DFT results

NbRuNiAl (space group I-4m2), (100) surface, 6.0 Å film
functional: HSE06
remark: doubtful: it includes the strain energy of another functional's geometry
γ_surf: 2.57 J/m²